Formula, Space group, System, Functional, Remark, Result
TlScCdF6, P312, -, PBEsol, without LO-TO splitting, top optical phonon 471 cm-1
K2Mg2AsP, P4mm, 1 + 1 superlattice, r2SCAN, -, mean lattice thermal conductivity at 300 K 4.149 W/(m K); lattice thermal conductivity across the c axis at 300 K 5.302 W/(m K); lattice thermal conductivity along the c axis at 300 K 1.845 W/(m K); mean lattice thermal conductivity at 300 K with a single isotope of each element 4.209 W/(m K)
NbTiZnIn, P4mm, -, PBEsol, -, "elastic constant C13 94.60 GPa; elastic constant C33 195.6 GPa; elastic constant C44 99.83 GPa; Drude plasma energy (mean over directions) 4.024 eV; Drude plasma energy (in the basal plane) 4.670 eV; resistivity times mean free path, ρλ (mean over directions) 14.37 10⁻¹⁶ Ω m²"
Al6GaP4As3, R3m, -, r2SCAN, -, computed smallest direct gap 2.172 eV
NaAlTe2, R-3m, -, MACE-MPA-0 (machine-learned potential), -, lowest optical phonon at the zone centre (negative if imaginary) 69.26 cm⁻¹
MgAlNS, P4/mmm, -, LDA, without LO-TO splitting, top optical phonon 529 cm-1
CsKBe2Br6, Cm, -, PET-OMat-S+D3(BJ) (machine-learned potential), -, bulk modulus 12 GPa
Co4Ni4AsP3, I4mm, P = 10 GPa, r2SCAN, -, lattice constant a 4.837 Å; lattice constant c 11.05 Å; density 8.196 g/cm³; mean distance to the nearest neighbour 2.149 Å; shortest distance from As to its first shell of neighbours 2.183 Å; longest distance from As to its first shell of neighbours 2.493 Å
NbAgCu4, F-43m, -, PBEsol, -, volume 13.1 Å³/atom
BaCu2Si2N, Fmmm, -, PBEsol, -, volume 16.2 Å³/atom
NbN2F4, P-1, -, r²SCAN+D3(BJ), -, density of states within about 0.2 eV of the Fermi level 0.478 states/eV per atom; shear modulus (Hill average) 8.69 GPa; Young's modulus (Hill average) 22.27 GPa; Poisson's ratio (Hill average) 0.281
Sb3Se2, R-3m, (0001) in-plane biaxial strain of -3.6%, PBEsol, without LO-TO splitting, top optical phonon 186 cm-1
KTlH2Cl4, I422, -, r²SCAN+SOC, -, volume 24.1 Å³/atom
FeGa, P6/mmm, -, PBEsol, -, energy of formation -0.18 eV/atom
CaLa2ZrO6, R3, -, PBEsol, -, static permittivity 20.9
BaAu2P4, I4/mmm, -, LAK, doubtful: it includes the strain energy of another functional's geometry, energy of formation -0.36 eV/atom
InGa4P2Bi3, I-4m2, -, HSE06, -, computed band gap 0.00 eV
PtCuAl, Ama2, -, PET-MAD-S 1.6 (machine-learned potential), without LO-TO splitting, top optical phonon 301 cm-1
ordered InP0.25Sb0.75, P3m1, -, PET-OMat-S (machine-learned potential), -, volume 34.0 Å³/atom
La2Rh4NiPdB2, I4/mmm, "+3% uniaxial strain along [001], other dimensions held", rev-vdW-DF2, -, computed band gap 0.00 eV
BaGa2S2Se2, Cccm, -, PBEsol, -, transverse speed of sound in a polycrystal 2.024 km/s; elastic Debye temperature 224.3 K
CsAgMgTe2, I-4m2, +3% strain applied along the [100] axis, HSE06, -, computed band gap 2.37 eV
NbIr5Al4, P4/mmm, -, HSE12+SOC, -, computed band gap 0.00 eV
SrAu2AlSn, Imm2, -, r2SCAN, -, density of states within about 0.2 eV of the Fermi level 0.455 states/eV per atom
ilmenite-type ZnSnO3, R-3, "+3.6% uniaxial strain along [0001], other dimensions held", HSE06, -, lowest optical phonon at the zone centre (negative if imaginary) 93.96 cm⁻¹
HgPbS, P3m1, -, SCAN0, -, computed band gap 0.92 eV
WRu2Zn, Fm-3m, P = 2.5 GPa, PBEsol, -, lowest optical phonon at the zone centre (negative if imaginary) 141.5 cm⁻¹
sodium zinc antimonide, P63mc, -, PBEsol, -, bulk modulus 45 GPa
FeSnSi, I4/mmm, -, PET-OMat-S (machine-learned potential), -, energy of formation -0.07 eV/atom
CsBrF2, P63/mmc, -, PET-MAD-S 1.6 (machine-learned potential), without LO-TO splitting, top optical phonon 491 cm-1
Tl2NiBr5, I4mm, -, SevenNet-l3i5 (machine-learned potential), doubtful: it relaxed to a cell whose proportions differ from the given one's by over 8%, shear modulus (Hill average) 4.02 GPa; Young's modulus (Hill average) 10.92 GPa; elastic constant C11 19.77 GPa; elastic constant C12 9.38 GPa; elastic constant C13 10.23 GPa; elastic constant C33 16.53 GPa
CsZn2GaSe4, I222, -, HSE06, -, energy of formation -0.81 eV/atom